crystal, case, functional, remark, result
"Si(100)(2×1)-Br, one Br atop each dimer atom", "etch step (*Si)2SiBr2 → the surface without it + SiBr2(g) (SiBr2 leaving; once the site has reacted with 1 Br2), 1.18 nm² surface cell", rev-vdW-DF2//r²SCAN+rVV10, not checked against measurements; includes the strain of a crowded layer; one ligand starts as a bridge to another atom; other bonds change too, ΔE_rxn (to adsorbed products) 0.03 eV
the reaction Co(EtCp)* → Co(cyclo[C(CHCH3)CHCHCHCH])* + H* on Co/Si-terminated CoSi2(110), -, optB88-vdW//rev-vdW-DF2, this method puts whole depositions too far uphill; the surface itself rearranges, "energy change of the surface reaction, each species adsorbed on its own 0.07 eV"
*CH2CHCCH → *CHCHCCH + *H on NiAl(100) (Al-terminated), -, r²SCAN+rVV10//rev-vdW-DF2, not checked against measurements, "energy change of the surface reaction, each species adsorbed on its own 0.12 eV"
adsorbate-free W(110), "reaction SiCl4 → SiCl3* + Cl* (dissociative adsorption), 1.13 nm² surface cell", RPBE//r²SCAN+rVV10, not checked against measurements; other bonds change too, reaction energy relative to the separated reactants -1.73 eV
glassy La2Hf2O7, "reaction Hf-O + HF → Hf-F + H-O of one molecule with one Hf-O bond, at one 2.3 Å bond picked as typical, with the attacked Hf bonded to 7 O, and the leaving O to 3 Hf and 2 La at angles of 80°, 93°, 99° and 159° to the bond", r²SCAN+rVV10, this method missed its lab check on reaction energies; a learned potential made the glass; other bonds change too; the search is unsure in glasses with a metal; the molecule falls apart with no barrier; the attacked bond doesn't fully break, reaction energy relative to the gas-phase molecule and the pristine glass (negative = exothermic) -0.22 eV
"elementary step cyclo[C(CH3)(SiH2)CHCHCHCH]* → cyclo[C(CH3)(SiH)CHCHCHCH]* + H* on Si-terminated HfSi (210), axes b < c < a", -, r²SCAN+rVV10//rev-vdW-DF2, not checked against measurements, "energy change of the surface reaction, each species adsorbed on its own 0.02 eV"
CHCHCHCHCCH + O → CHCHCCHCCH + OH reaction with all species adsorbed on Ir(100), -, RPBE//rev-vdW-DF2, not checked against measurements, "energy change of the surface reaction, each species adsorbed on its own -0.08 eV"
"Ge(110), with one F on each top Ge atom", "etch step (*Ge)GeF3 + H2O(g) → *GeH + GeF3(OH)(g) (H2O breaking the last Ge-Ge back bond; once the site has reacted with 2 F2), 1.36 nm² cell", HSE06-D3(BJ)//r²SCAN+rVV10, not checked against measurements; may include the relief of strain in an etched pit; other bonds change too, reaction energy ΔE_r (free reactants → free products) -0.14 eV; ΔE_rxn from isolated reactants to adsorbed products (before desorption) -0.66 eV; energy required to desorb the volatile reaction product 0.52 eV
OSG network (SiCOH) of composition Si30C10O55H30 with a third as many CH3 groups as silicon atoms, "reaction Si-O + H2S → Si-SH + H-O of one molecule with one Si-O bond, one bond selected for low E_TS, r = 1.62 Å, CN(attacked Si) = 4 O, CN(leaving O) = 2 Si, θ(Si–O–Si) = 122°", r²SCAN+rVV10, this method missed its lab check on reaction energies; the glass is a bond-switching model, reaction energy relative to the gas-phase molecule and the pristine glass (negative = exothermic) 0.47 eV
glassy Si2N2O, "reaction Si-O + CH3OH → Si-OCH3 + H-O of one molecule with one Si-O bond, 3-bond average, typical sites", PBE0-D3(BJ) on r²SCAN+rVV10 geometries, the same calculation in r2SCAN+rVV10 missed its lab check on reaction energies; a learned potential made the glass; at some sites the attacked bond doesn't fully break, reaction energy relative to the gas-phase molecule and the pristine glass (negative = exothermic) 2.10 eV
bare (111) surface of cubic bixbyite Y2O3, "etch step (*Cl)2(*O)2(*OH)3YCl → the surface without it + YCl3(g) (YCl3 leaving; once the site has reacted with 3 HCl), 1.94 nm² surface cell", HSE06-D3(BJ)//r²SCAN+rVV10, not checked against measurements, ΔE_rxn (to separated products) 5.76 eV; energy required to desorb the volatile reaction product 4.11 eV
Al(C2H5)I* → Al(C2H5)* + I* on the Al-terminated D0₂₃ ZrAl3(110) surface, -, optB88-vdW//rev-vdW-DF2, this method puts whole depositions too far uphill, "energy change of the surface reaction, each species adsorbed on its own -0.11 eV"
glassy Hf2Si2O5N2, "reaction Si-N + H2 → Si-H + H-N of one molecule with one Si-N bond, attack at Si bearing 3 O and 1 N, on one 1.78 Å bond picked for its low-lying product, the leaving N shared by 3 Si at 116° and 120° to the bond", rev-vdW-DF2 on r²SCAN+rVV10 geometries, the same calculation in r2SCAN+rVV10 missed its lab check on reaction energies; a learned potential made the glass; the search is unsure in glasses with a metal, reaction energy relative to the gas-phase molecule and the pristine glass (negative = exothermic) -1.08 eV
reaction Si2H6* → 2 SiH3* on Si-terminated Mo3Si(110) precovered with 5.9 I per nm², surface cell area 1.35 nm², RPBE//rev-vdW-DF2, not checked against measurements; it may split as it lands; an adsorbed state may be short-lived, "energy change of the surface reaction, each species adsorbed on its own 1.67 eV"
otherwise hydrogen-terminated Si(001)-2×1 surface, "reaction Br* + H* → HBr(g) (recombinative desorption) at facing atoms of two dimer rows (Si-Br and Ge-H), 2.36 nm² supercell", RPBE//r²SCAN+rVV10, not checked against measurements, reaction energy to the separated products 2.51 eV
"HCl dissociation (HCl* → Cl* + H*) on TaSi2(10-12), Si terminated, at a Cl precoverage of 5.2 per nm²", surface cell area 1.53 nm², r²SCAN+rVV10//rev-vdW-DF2, not checked against measurements, "energy change of the surface reaction, each species adsorbed on its own -1.26 eV"
glassy As2Se3, "reaction As-As + HF → As-F + H-As of one molecule with one As-As bond, lowest located in a site search for this bond type", rev-vdW-DF2 on r²SCAN+rVV10 geometries, the same calculation in r2SCAN+rVV10 missed its lab check on reaction energies; a learned potential made the glass, reaction energy relative to the gas-phase molecule and the pristine glass (negative = exothermic) 0.00 eV
hydrogenated amorphous silicon-carbon alloy (a-SiC:H) with 42 at.% H (model composition Si40C44H60), "reaction Si-C + H2S → Si-SH + H-C of one molecule with one Si-C bond, bond length 1.89 Å, site chosen for a low product, attacked atom Si (4 C), leaving atom C (1 H, 3 Si, at 84°, 113° and 116° to the bond)", r²SCAN+rVV10, this method missed its lab check on reaction energies; the glass is a bond-switching model, reaction energy relative to the gas-phase molecule and the pristine glass (negative = exothermic) -1.10 eV
the reaction Si2H6* → SiH3SiH2* + H* on Mo(321) precovered with 7.2 Cl per nm², 1.11 nm² cell, rev-vdW-DF2, "not checked against measurements; the layer rearranges into a higher form than its reference, and a lower one may exist; an adsorbed state may be short-lived; it may split as it lands; an adsorbate has partly split", "energy change of the surface reaction, each species adsorbed on its own -1.46 eV"
surface dissociation step H2O* + * → OH* + H* on Al/Ru-terminated RuAl(110), -, r²SCAN+rVV10//rev-vdW-DF2, not checked against measurements; the slab's lower magnetic state isn't used, "energy change of the surface reaction, each species adsorbed on its own -1.00 eV"
"CHOH(ads) → HCO(ads) + H(ads) on C54-TiSi2(131) (Si/Ti termination, a < b < c)", -, RPBE//rev-vdW-DF2, not checked against measurements, "energy change of the surface reaction, each species adsorbed on its own -0.74 eV"
the reaction Mo(N(CH3)2)4(NH3)* → Mo(N(CH3)2)4(NH2)* + H* on Mo/N-terminated β-Mo2N(001), -, optB88-vdW//rev-vdW-DF2, this method puts whole depositions too far uphill, "energy change of the surface reaction, each species adsorbed on its own -1.27 eV"
reaction Al(C2H5)2(Cp)* → Al(C2H5)(Cp)* + C2H5* on Al/Cu-terminated θ-CuAl2(101), -, optB88-vdW//rev-vdW-DF2, this method puts whole depositions too far uphill, "energy change of the surface reaction, each species adsorbed on its own -0.08 eV"
PFO(ads) → PF(ads) + O(ads) on the Co(0001) surface, -, rev-vdW-DF2, not checked against measurements, "energy change of the surface reaction, each species adsorbed on its own -0.28 eV"